{"compound": "LiAgAl₂S₄", "space_group": "#82", "method": "AM05", "theoretical maximum bandgap in the neighbourhood of the Fermi energy [eV]": 2.723, "theoretical HOMO-LUMO gap [eV]": 2.723}
{"compound": "ScCo₄Au", "space_group": "#216", "system": "neutral Co-on-Sc antisite defect, 24-atom cell", "method": "DFT-PBEsol", "mean density of states in a window of roughly ±0.4 eV centred on EF [states/eV per atom]": 1.253, "near-EF spin polarization [%]": -70.60, "total spin magnetic moment of the cell [μB]": 25.94, "largest single-site spin moment (m_max) [μB]": 1.857}
{"compound": "Ba2Pd2SeS3", "space_group": "Pm", "method": "DFT (r2SCAN)", "bulk elastic modulus [GPa]": 43}
{"compound": "PdPtGe (112̄0)", "space_group": "#156", "system": "8.1 Å film", "method": "DFT (r2SCAN)", "specific surface energy [J/m^2]": 1.46}
{"compound": "Pd₃Au₃Ag", "space_group": "#176", "method": "DFT (r2SCAN)", "mean density of states in a window of roughly ±0.4 eV centred on EF [states/eV per atom]": 0.609}
{"compound": "AgCu₈In₃", "space_group": "#156", "method": "DFT-PBEsol", "mean density of states in a window of roughly ±0.4 eV centred on EF [states/eV per atom]": 0.312}
{"compound": "ScRuPtSn", "space_group": "#119", "system": "neutral Ru-on-Sc antisite defect, 32-atom cell", "method": "MS1", "mean density of states in a window of roughly ±0.4 eV centred on EF [states/eV per atom]": 0.344}
{"compound": "ScHfPd₆", "space_group": "#194", "method": "DFT (r2SCAN)", "cell parameter a [Å]": 5.620, "c lattice constant [Å]": 9.218}
{"compound": "Hf₆MnZn₅", "space_group": "#71", "method": "HISS", "theoretical energy band gap [eV]": 0.00}
{"compound": "FrCuO", "space_group": "#63", "method": "DFT (r2SCAN)", "average electron effective mass [m0]": 0.61}
{"compound": "chalcostibite copper antimony disulfide", "system": "vanadium-on-Cu substitution, 1 in 8", "method": "DFT-PBEsol", "remark": "doubtful: the moment doesn't fit the electron count, so bands are partly filled on this k-mesh", "theoretical HOMO-LUMO gap [eV]": 0.000}
{"compound": "ordered InSe₀.₇₅S₀.₂₅", "space_group": "#186", "method": "r2SCAN+D3(BJ)", "cell parameter a [Å]": 3.985, "c lattice constant [Å]": 33.51}
{"compound": "Sn₄PtS₁₀", "space_group": "#164", "method": "r2SCAN+D3(BJ)", "theoretical maximum bandgap in the neighbourhood of the Fermi energy [eV]": 1.091, "theoretical HOMO-LUMO gap [eV]": 1.091}
{"compound": "Ag₁₃In₃", "space_group": "#38", "method": "hybrid DFT (HSE06)", "remark": "doubtful", "mean density of states in a window of roughly ±0.4 eV centred on EF [states/eV per atom]": 0.229}
{"compound": "GaAlBAs₃", "space_group": "#6", "method": "SCAN0", "theoretical maximum bandgap in the neighbourhood of the Fermi energy [eV]": 2.168, "theoretical HOMO-LUMO gap [eV]": 2.168}
{"compound": "ordered Zr₀.₇₅Ti₀.₂₅As", "space_group": "#156", "system": "neutral Zr vacancy (site 2 of 3), 32-atom cell", "method": "hybrid DFT (HSE06)", "mean density of states in a window of roughly ±0.4 eV centred on EF [states/eV per atom]": 0.354}